Calculated properties

compound; system; method; remark; log₁₀ of the equilibrium fractional surface coverage of the undissociated molecule at 250 °C, reactions excluded
clean Ru(0001); "bis(cyclopentadienyl)dimethylhafnium adsorbed on a full inhibitor layer of butanal (bound by butanal → C4H7O* + ½ H2; 3.8 per nm²), less one molecule per cell,, 1.57 nm² surface unit cell, gas-phase pressure of 10 Pa"; transition-state theory on optB88-vdW//r²SCAN+rVV10; "not checked against measurements; the inhibitors move aside, over an unknown barrier; with estimated vibrations"; -4.5
bare W(110); "trichloro(cyclopentadienyl)hafnium adsorbed on a full inhibitor layer of aniline (bound by aniline → C6H6N* + ½ H2; 2.7 per nm²), less one molecule per cell,, 1.48 nm² cell, gas at 10 Pa"; transition-state theory on rev-vdW-DF2//r²SCAN+rVV10; "not checked against measurements; with estimated vibrations"; -0.8